Relaxed structures from a DFT study of C on O's site next to Zn on Al's site in Al2O3 (R-3c)

They can include metastable forms, forms that only their symmetry keeps from distorting, and reference structures, such as a clean host or a free molecule. Many lattices were held, and may come from another functional. Learned potentials proposed many of the starting structures, and made any amorphous part.

A supercell with the defect (75 Al, 1 C, 113 O and 1 Zn atoms, charge +2, net moment 1 μB), relaxed in HSE06:
190
Lattice="4.7596 10.9917 -4.3321 7.1393 -9.6178 -4.3321 -11.8989 -1.374 -4.3321" pbc="T T T"
Al 0.012 0 -11.095
Al 0.022 -2.755 -10.608
Al -2.37 1.36 -10.591
Al 2.389 1.378 -10.591
O -0.925 -4.109 -9.763
O 1.666 -2.874 -9.756
O -0.676 -1.254 -9.789
O 1.483 0.003 -9.753
O 6.223 -0.005 -9.756
O -0.705 1.275 -9.776
O -0.939 4.102 -9.756
O -3.112 -5.354 -9.738
O -3.128 -2.798 -9.699
O 4.036 -1.273 -9.746
O -3.323 -0.018 -9.722
O 4.037 1.259 -9.745
O -3.132 2.803 -9.698
O 1.662 2.859 -9.747
O -3.135 5.344 -9.735
Al -4.821 2.87 -9.008
Al -4.762 -5.482 -8.899
Al -0.02 -5.475 -8.899
Al 2.395 -1.387 -8.91
Al 7.137 -1.381 -8.909
Al -2.252 -1.349 -8.916
Al 0.023 2.751 -8.929
Al 4.761 2.751 -8.92
Al -2.415 6.845 -8.893
Al -4.897 -0.01 -8.603
Al 0.073 0.012 -8.456
Al -4.761 -8.233 -8.409
Al -2.394 -4.096 -8.411
Al 2.38 -4.122 -8.418
Al 4.761 -0.003 -8.424
Al 9.526 -0.006 -8.438
Al -2.368 4.117 -8.436
Al 2.387 4.12 -8.425
Al -4.761 8.238 -8.423
O -1.583 -0.055 -7.685
O -3.837 -9.614 -7.589
O -6.422 -8.358 -7.581
O -1.663 -8.348 -7.577
O 0.722 -6.751 -7.582
O -4.033 -6.746 -7.574
O -6.222 -5.496 -7.581
O -1.465 -5.484 -7.583
O 3.315 -5.518 -7.606
O -4.052 -4.203 -7.568
O 0.729 -4.232 -7.588
O 5.493 -4.229 -7.583
O -6.421 -2.635 -7.579
O -1.646 -2.618 -7.635
O 3.126 -2.647 -7.594
O 7.881 -2.625 -7.57
O 0.949 -1.376 -7.598
O 5.692 -1.37 -7.584
O 10.446 -1.374 -7.59
O -6.445 -0.098 -7.603
O 3.123 -0.117 -7.579
O 7.878 -0.114 -7.596
O 0.746 1.497 -7.571
O 5.498 1.495 -7.589
O 10.241 1.483 -7.586
O -6.147 2.703 -7.597
O 3.31 2.749 -7.579
O 8.065 2.749 -7.592
O -1.417 2.777 -7.598
O -4.015 3.881 -7.566
O 0.74 4.013 -7.578
O 5.493 4.014 -7.581
O -6.399 5.585 -7.587
O -1.662 5.583 -7.57
O 3.104 5.609 -7.583
O -3.848 6.837 -7.587
O -6.406 8.124 -7.599
O -1.67 8.104 -7.553
O -4.031 9.726 -7.581
O 0.911 6.849 -7.546
O -4.058 -1.152 -7.369
O -3.955 1.064 -7.249
Al -7.14 -6.867 -6.755
Al 2.372 -6.869 -6.751
Al 0.003 -2.737 -6.759
Al -2.144 1.398 -6.794
Al 7.156 1.366 -6.826
Al 4.746 5.513 -6.757
Al -2.38 -6.858 -6.735
Al 4.767 -2.744 -6.744
Al 9.532 -2.737 -6.731
Al -7.162 1.373 -6.737
Al 2.405 1.362 -6.738
Al -4.759 5.474 -6.735
Al -0.007 5.486 -6.725
Al -2.396 9.603 -6.728
Al -4.843 -2.819 -6.635
C -3.857 -0.105 -6.443
Al 2.377 -9.626 -6.253
Al -4.766 -5.518 -6.252
Al -0.004 -5.482 -6.257
Al -7.195 -1.385 -6.257
Al 2.382 -1.386 -6.263
Al 7.145 -1.379 -6.261
Al 0.068 2.779 -6.261
Al 4.748 2.761 -6.275
Al -2.38 6.856 -6.251
Al 2.367 6.866 -6.254
Al 7.136 6.897 -6.289
Al 4.772 -5.483 -6.242
Al -9.524 2.77 -6.244
Al -4.777 2.751 -6.178
Zn -2.276 -1.43 -5.99
O 4.029 -9.725 -5.439
O 1.66 -8.133 -5.434
O 6.408 -8.135 -5.427
O -0.918 -6.863 -5.416
O 3.842 -6.88 -5.441
O -3.117 -5.621 -5.409
O 1.657 -5.613 -5.425
O 6.417 -5.603 -5.399
O -5.543 -4.071 -5.395
O -0.744 -3.994 -5.429
O 4.04 -4.016 -5.416
O -8.088 -2.77 -5.412
O -3.423 -2.84 -5.368
O 1.497 -2.775 -5.429
O 6.217 -2.742 -5.416
O -10.245 -1.48 -5.408
O -0.535 -1.485 -5.378
O 4.028 -1.496 -5.418
O -7.884 0.118 -5.417
O 1.683 0.124 -5.41
O 6.378 0.111 -5.439
O -0.945 1.327 -5.408
O -10.44 1.384 -5.408
O -5.731 1.39 -5.387
O 3.851 1.383 -5.418
O -3.078 2.521 -5.411
O 1.666 2.64 -5.401
O -7.874 2.653 -5.42
O 6.431 2.681 -5.41
O -5.491 4.229 -5.409
O -0.723 4.21 -5.41
O 4.044 4.24 -5.405
O -3.302 5.459 -5.435
O 1.458 5.489 -5.399
O 6.187 5.552 -5.441
O -0.731 6.741 -5.401
O 4.016 6.765 -5.421
O 1.642 8.363 -5.431
O 6.4 8.354 -5.423
O 3.828 9.626 -5.431
O -5.612 -1.561 -5.349
Al 4.763 -8.245 -4.579
Al -2.391 -4.14 -4.567
Al 2.389 -4.129 -4.591
Al -9.527 0 -4.567
Al 4.715 -0.021 -4.574
Al -2.363 4.139 -4.568
Al 2.386 4.129 -4.559
Al 4.756 8.246 -4.589
Al -4.924 -0.053 -4.545
Al 0.06 -0.002 -4.546
Al 2.379 -6.866 -4.108
Al 4.758 -2.753 -4.096
Al 0.025 -2.75 -4.095
Al -7.179 1.402 -4.08
Al 2.388 1.387 -4.088
Al 0.013 5.503 -4.075
Al 4.738 5.505 -4.092
Al -4.789 -2.799 -4.043
Al -2.326 1.478 -3.969
O 0.924 -4.123 -3.265
O -1.659 -2.852 -3.274
O -4.038 -1.25 -3.307
O -1.507 -0.006 -3.319
O -4.02 1.232 -3.322
O 3.109 -5.396 -3.249
O 3.111 -2.864 -3.247
O 0.732 -1.253 -3.217
O -6.247 0.009 -3.233
O 3.289 -0.004 -3.247
O 0.721 1.268 -3.249
O -1.612 2.905 -3.225
O 3.105 2.869 -3.247
O 0.931 4.133 -3.233
O 3.116 5.386 -3.241
Al -2.388 -1.38 -2.42
Al 2.372 -1.381 -2.397
Al 0.034 2.764 -2.375
Al 0.018 -0.002 -1.905
